First-principles data

crystal	case	functional	remark	ionisation energy (mean of both faces) [eV]	electron affinity (mean of both faces) [eV]	theoretical band gap (counting any surface states) [eV]
a free-standing (100) film of 6 cation layers cut from non-polar orthorhombic (Pbcn) HfO2	indexed on a 4.9 × 5.7 × 5.2 Å cell, at +3% biaxial strain, bare	one-shot HSE06 on r²SCAN+rVV10 orbitals and geometries	not checked against measurements; the k-mesh can miss a band edge	8.62	2.69	5.93
t-Hf0.5Zr0.5O2 (110) slab in vacuum (P42/nmc, 6 cation layers)	indices based on a 3.6 × 3.6 × 5.2 Å unit cell, alternating Hf/Zr layers, 1 substitution(s) of 2 Cl for one O per 26 Å² on each side	HSE06 on r²SCAN+rVV10 geometries	not checked against measurements; the film left that phase as it relaxed, and what it became depends on the search; the k-mesh can miss a band edge	8.33	4.02	4.31
a free-standing (110) film of 8 cation layers cut from monoclinic (P21/c) ZrO2	with 3 H2O taken up on each face per 39 Å² cell	one-shot HSE06 on r²SCAN+rVV10 orbitals and geometries	not checked against measurements; sensitive to the arrangement of H; the k-mesh can miss a band edge	7.00	1.50	5.50